Crystal; Functional; Remark; E_A − E_V [eV]
sample of Cu2O with 10^17.41 Li and 10^20.3 Ag dopant atoms per cubic centimeter that was grown at 1100 °C (anion share 1, hydrogen pressure 10^0 bar) before annealing at 490 °C; VASP (PBEsol with hybrid band edges); hydrogen from H2 or its compound with the anion, whichever gives it the lower chemical potential; 0.145